Simulation summary

When a sheet of monoclinic H2 Li1 N1 O3 in P2_1/c (1L) is calculated with PBEsol+D3(BJ), the conduction band minimum below the vacuum level is 3.7 eV.
We ran r2SCANh on arsenic incorporated on the sulfur sublattice (AsS) in rhombohedral Ba1 Pb1 S2 in R-3m (1 out of 14) and found that its calculated largest gap near EF is 1.585 eV, its calculated gap between the highest occupied and lowest unoccupied levels is 0.598 eV, its net spin magnetic moment per cell is 1 Bohr magnetons and its maximum atom-resolved spin moment is 0.251 Bohr magnetons.
We ran rev-vdW-DF2 on the (110) surface of Pb2TeS in P4/mmm (12.6 Å film) and found that its conduction band minimum below the vacuum level is 4.1 eV.
We ran HSE06@PBE on orthorhombic Cd1 S2 Se1 Zn2(100) surface in Imm2 (d_slab = 5.9 Å) and found that its conduction band minimum below the vacuum level is 3.5 eV.